Calculated properties

compound; case; functional; remark; result
thermal ALD of W on W(110) using WBr5 and SiH4; doses: 10 Pa for 2 s then 100 Pa for 10 s, with 5 s purges; a mean-field microkinetic model on rev-vdW-DF2 (worse than guessing on published processes); "this model missed its lab check; rests on which adsorbates are assumed to crowd each other; the film may be impure; by-products leave only because the model's crowding weakens their binding"; maximum ALD window temperature in a 50–400 °C scan 400 °C
silicon nitride Si-N scission by HF2⁻ with NH4⁺ (aqueous, cluster model Si(OH)F2-NHSiH3); microsolvated by 3 additional H2O, c(preassociated etchant) = 1 mol/L, associative path; LC-ωPBE-D3(BJ)/SMD//B3LYP-D4; "this method missed its lab check; the change with temperature is unreliable; ωB97M-V's Si-N barriers are far below those from measured etch rates"; lg(k/s⁻¹) per bond from Eyring theory at 80 °C and c(preassociated etchant) = 1 mol/L 6.3